Calculated properties

We ran LAK on r2SCAN geometries on an O atom (bonded to 2 In and 1 Zn; 3.11 Å from the defect) at an O vacancy (charge 0; the missing O was bonded to 3 In; nearest metals In at 1.9 Å, In at 2.0 Å, In at 2.6 Å, Ga at 2.7 Å and Ga at 3.2 Å) in amorphous multicomponent oxide with In, Ga and Zn cations in a mole ratio of 2:1:3 (remark: such values missed their lab check; a learned potential made the glass) and found that its C_Q(¹⁷O) is 4.79 MHz.
We ran rev-vdW-DF2//r2SCAN+rVV10 on the removal of one surface atom as CCl4(g) on diamond(100)-(2×1), with one H on each dimer atom, after replacing 7.9 H per nm² by Cl (1.01 nm² surface cell) (remark: not checked against measurements; an upper bound) and found that its E_rem, lowest value among the sites found, any ligands sourced from the surface is 9.55 eV.
When the reaction Si-O + HCl → Si-Cl + H-O of one molecule with one Si-O bond in a-SiOₓ (x = 1.75, Si40O70 model) (at one 1.64 Å bond picked for a low product, with the attacked Si bonded to 3 O and 1 Si, and the leaving O to 2 Si at an angle of 139° to the bond) is calculated with r2SCAN+rVV10 (remark: not checked against measurements; the glass is a bond-switching model), the encounter complex energy relative to the infinitely separated molecule and glass is 0.62 eV.
When one impact of a neutral 25 eV Ar atom on β-Si3N4(0001) carrying 6.0 nm⁻² NH2 and 6.0 nm⁻² NH, NH2-to-F exchanged at 6.0 nm⁻² (target at 0 K, bombarded at normal incidence, line of incidence 0.14 Å from H (0.7 Å above the surface) and 0.53 Å from N (0.2 Å deep), depth zero at the highest host atom, negative on the vacuum side) is calculated with r2SCAN molecular dynamics (remark: the total energy wasn't well conserved; one trajectory, not a mean), the kinetic energy of the substrate at t = 43.9 fs is 7.66 eV, the kinetic energy of the substrate at t = 73.1 fs is 5.76 eV, the kinetic energy of the substrate at t = 114.6 fs is 7.87 eV, the kinetic energy of the substrate at t = 144.5 fs is 6.79 eV, the kinetic energy of the substrate at t = 158.2 fs is 5.78 eV and the kinetic energy of the substrate at t = 185.9 fs is 6.42 eV.
When an O atom (bonded to 1 In and 3 Ga at 1.90 to 2.20 Å) in amorphous InGaO_x (In/Ga = 1/5) (pristine, quenched model 7) is calculated with LAK on r2SCAN geometries (remark: such values missed their lab check; a learned potential made the glass), the C_Q(¹⁷O) is 2.96 MHz.
When Sc on Mo's site in Mo (space group Im-3m) is calculated with PBEsol on r2SCAN geometries (remark: not checked against measurements), the Sc defect formation energy (reference: elemental bulk Sc) is -0.17 eV.
We ran PBEsol on r2SCAN geometries on Rh diffusing by the vacancy mechanism in ZrN (space group Fm-3m) (replacing nitrogen, with a nitrogen-site vacancy as its partner) (remark: not checked against measurements) and found that its vacancy–solute binding energy, positive for attraction is 0.03 eV.
We ran transition-state theory on r2SCAN+rVV10 on the reaction Sn-O-H* + TiCl4 → Sn-O-TiCl3* + HCl (next cycle's ligand exchange; following O-H* + SnCl4 → O-SnCl3* + HCl and then O-SnCl3* + H2O → O-SnCl2(OH)* + HCl and then O-SnCl2(OH)* + H2O → O-SnCl(OH)2* + HCl and then O-SnCl(OH)2* + H2O → O-Sn(OH)3* + HCl; the grafted Sn is bonded to one O and one OH of the surface) on α-cristobalite SiO2(101) surface with 4.9 single silanol groups/nm² (1.63 nm² supercell) (remark: this method missed its lab check on barriers; a lower path may exist; the products lie above the transition state; the starting surface has a lower form) and found that its base-10 logarithm of the forward reaction rate (s⁻¹ per vacant site) for the gaseous reactant at 1 Torr and 400 °C is 4.3, its log10 of the rate constant (s⁻¹) for reaction from the adsorbed state at 100 °C is 4.7, its log10 of the rate constant (s⁻¹) for reaction from the adsorbed state at 200 °C is 6.4, its log10 of the rate constant (s⁻¹) for reaction from the adsorbed state at 300 °C is 7.6 and its log10 of the rate constant (s⁻¹) for reaction from the adsorbed state at 400 °C is 8.3.
When Sc on Hf's site next to W on Hf's site in monoclinic HfO2 (space group P21/c) (in its lowest form at each charge) is calculated with DFT-HSE06 (remark: the supercell may bias an open shell's anisotropy; not checked against measurements), the rate of change of the formation energy with equibiaxial tensile strain in (001), charge -1, Fermi level at the top of the valence band is 7 meV/% and the ∂E_form/∂ε for [100] uniaxial loading with free lateral relaxation, tensile strain positive, charge -1, Fermi energy at the VBM is -31 meV/%.
When a Ge dangling bond (backed by three Ge) with added H near the interface of SiO2 on Ge(001) (1.0 Å into the Ge from interface 2) is calculated with DFT-HSE06 (remark: one site in one model; shallow levels aren't counted; a lower structure may be missing), the charge state of lowest formation energy over the whole Ge band gap is 0.00 e.
When the gas-phase silylation NbBr5 + SiHCl3 → Nb(SiCl3)Br4 + HBr is calculated with r2SCAN-D4//ωB97X-D3(BJ) (remark: not checked against measurements; an atom bridges the metal and another atom in the product), the H(products) − H(reactants) at 298 K is 105.8 kJ/mol.
We ran DFT-r2SCAN on a Si vacancy with added 3 H near the interface of SiO2 on 4H-SiC(11-20) (2.3 Å into the 4H-SiC from interface 1) (remark: one site in one model; the same calculation in HSE06 missed its lab check) and found that its position of the 0/-1 charge transition level relative to the valence-band maximum of 4H-SiC is 1.14 eV.
We ran HSE06 on r2SCAN geometries on an O atom (bonded to 3 Ga; 2.67 Å from the defect) at an O vacancy with two H 2.7 and 4.2 Å away (charge +2; as one H on metal and a hydroxyl; the missing O was bonded to 3 Ga; the metals nearest to the vacant site are Ga at 2.0 Å, Ga at 2.1 Å, Ga at 2.4 Å, Ga at 2.8 Å and Ga at 3.4 Å) in amorphous Ga-Zn oxide (Ga:Zn = 5:1) (remark: such values missed their lab check; a learned potential made the glass) and found that its C_Q(¹⁷O) is 5.50 MHz.
We ran transition-state theory on HSE06-D3(BJ)//r2SCAN+rVV10 on the etch step (*Si)3Si(CH3) + HCl(g) → (*Si)3SiCl + CH4(g) (HCl replacing CH3) on (111) face of silicon with all top-layer atoms singly terminated by CH3 (1.15 nm² surface cell) (remark: r2SCAN+rVV10 missed its lab check on barriers; a lower path may exist) and found that its base-10 logarithm of the reaction rate in s⁻¹ per unoccupied site, starting from the gaseous reactant at 1 Torr and 25 °C is -32.4, its base-10 logarithm of the reaction rate in s⁻¹ per unoccupied site, starting from the gaseous reactant at 1 Torr and 250 °C is -16.9, its base-10 logarithm of the reaction rate in s⁻¹ per unoccupied site, starting from the gaseous reactant at 1 Torr and 600 °C is -8.6 and its log10 of the rate constant in s⁻¹ for reaction from the adsorbed state at 25 °C is -25.8.
We ran ωB97M-V//ωB97X-D3(BJ) on the entrance-channel complex of the gas-phase Nb(CH3)3Cl2 + H → Nb(CH2)(CH3)2Cl2 + H2 abstraction (doublet state) (remark: not checked against measurements) and found that its ΔH(298 K) relative to separated reactants is 1.1 kJ/mol.
When an Y–vacancy defect pair (YAl–VO) in alpha-Al2O3 (ground-state configuration in each charge state) is calculated with DFT-r2SCAN (remark: not checked against measurements), the lowest principal elastic dipole moment at charge +2 and E_F = E_v (positive sign: defect expands the lattice) is 9.3 eV, the elastic dipole P_mid (intermediate eigenvalue, positive for outward expansion of the crystal), charge +2, E_F = VBM is 13.6 eV and the highest principal component of the elastic dipole tensor, P_max (charge state +2, Fermi level at the valence band maximum, positive for expansion of the host) is 35.5 eV.
We ran HSE06 on r2SCAN geometries on an O atom (bonded to 1 In and 3 Zn; 3.01 Å from the defect) at an O vacancy holding one H (charge +1; as H on metal; the missing O was bonded to 4 Zn; nearest metals Zn at 1.9 Å, Zn at 2.0 Å, Zn at 2.1 Å, Zn at 2.7 Å and Zn at 3.4 Å) in amorphous InZnO_x (In/Zn = 1/3) (remark: such values missed their lab check; a learned potential made the glass) and found that its C_Q(¹⁷O) is -2.02 MHz.
We ran DFT-r2SCAN on wurtzite-structure GaN containing 16.7 at.% calcium and 16.7 at.% zirconium relative to total cations ((0001) film, ε_xx = ε_yy = -2%, single SQS cell (Ga32Ca8Zr8N48), single ferroelectric domain) (remark: not checked against measurements) and found that its stiffness matrix element C11 is 250 GPa, its stiffness matrix element C12 is 130 GPa, its stiffness matrix element C13 is 115 GPa, its stiffness matrix element C33 is 255 GPa and its stiffness matrix element C44 is 54 GPa.
When a free-standing (100) nanosheet of β-Ga2O3 (C2/m) containing 6 layers of cations (indexed on a 12.2 × 3.0 × 5.8 Å cell, 2×1 cell, bare, doped with 1 Sn for Ga and 1 N for O per 35 Å² cell, dopants in the second cation layer) is calculated with r2SCAN+rVV10 (remark: not checked against measurements; the k-mesh can miss a band edge), the IP (surface near the dopants) is 7.03 eV, the ionization energy (IE) on the side opposite the dopants is 7.24 eV, the EA (surface nearest the dopants) is 4.37 eV, the electron affinity χ on the far side of the film is 4.59 eV and the theoretical bandgap energy (counting any surface states) is 2.6 eV.
We ran RPBE on r2SCAN geometries on a Ni atom occupying a Rh lattice site (NiRh) in RhSi (space group Pnma) (remark: not checked against measurements) and found that its Ni impurity formation energy, referenced to bulk Ni and bulk Rh is 0.70 eV.
We ran DFT-r2SCAN on an O atom (bonded to 1 In, 1 Ga and 1 Zn; 3.46 Å from the defect) at an O vacancy (charge +2; the missing O was bonded to 1 In, 2 Ga and 1 Zn; nearest metals In at 2.3 Å, Ga at 2.3 Å, Ga at 2.4 Å, Zn at 2.9 Å and Ga at 3.0 Å) in amorphous multicomponent oxide with In, Ga and Zn cations in a mole ratio of 3:2:1 (remark: not checked against measurements; a learned potential made the glass; without the cell's charged background, about 0.2 eV higher per unit of positive charge; with the core hole its sign may differ) and found that its initial-state ΔBE(O 1s) vs. the O mean in the defect-free film is -0.17 eV and its initial-state chemical shift of the O 1s XPS binding energy from the same atom's defect-free value is 0.20 eV.
We ran ωB97X-D3(BJ) on the gas-phase addition pathway from MoOCl3 + N2H4 to Mo(NH2NH)(OH)Cl3 and found that its distance in the product between the formerly bonded H and N atoms is 3.98 angstrom, its Mayer bond order of the broken H-N bond in the product is 0.00, its distance between the newly bonded Mo and N atoms in the product is 2.02 angstrom, its Mo-N Mayer BO (bond formed, product) is 1.56, its distance between the newly bonded H and O atoms in the product is 0.97 angstrom and its H-O Mayer BO (bond formed, product) is 0.92.
We ran PBEsol on rescaled r2SCAN geometries on He trapped at a vacancy of Co in CoSi (space group P213) (remark: not checked against measurements) and found that its log₁₀(N_vac/N_host) for a trapped He fraction of 0.5 at T = 100 °C is -49.5, its log₁₀(N_vac/N_host) for a trapped He fraction of 0.5 at T = 400 °C is -27.3 and its log₁₀(N_vac/N_host) for a trapped He fraction of 0.5 at T = 800 °C is -16.9.
When a Zn atom (bonded to 4 O; to 5 O without the defect; 2.36 Å from the defect) at an O vacancy (charge 0; the missing O was bonded to 4 Zn; nearest metals Zn at 1.5 Å, Zn at 1.7 Å, Zn at 2.4 Å, Zn at 2.9 Å and Zn at 3.0 Å) in amorphous Ga-Zn oxide (Ga:Zn = 1:5) is calculated with HSE06 on r2SCAN geometries (remark: such values missed their lab check; a learned potential made the glass; includes a lasting rearrangement of the glass), the QCC C_Q for Zn-67 is -24.2 MHz.